| Crystal | Symmetry | System | Theory | Result |
|---|---|---|---|---|
| rock-salt ZrN | Fm-3m | fluorine-on-nitrogen substitution, on 1 of 16 sublattice sites | DFT (PBEsol) | density of states within about 0.4 eV of the Fermi level 0.333 states/eV per atom |
| HfZrN2 | P4/mmm | - | DFT (PBEsol) | density of states within about 0.4 eV of the Fermi level 0.315 states/eV per atom; energy of mixing from HfN and ZrN in the Fm-3m structure 2.890 meV/atom |
| Fe4O3F5 | Amm2 | - | LAK | density of states within about 0.4 eV of the Fermi level 0.277 states/eV per atom; spin polarisation near the Fermi level 9.56 %; largest spin moment on one atom 4.099 μB |
| WB | C2/c | neutral vacant tungsten site, 32-atom supercell | DFT (PBE) | density of states within about 0.4 eV of the Fermi level 0.334 states/eV per atom |